First-principles data

Compound & Symmetry & Functional & Computed E$_{gap}$ [eV] \\
\hline
Zr$_{2}$Pt$_{2}$S$_{2}$Te$_{3}$Se$_{3}$ & #8 & HISS & 0.00 \\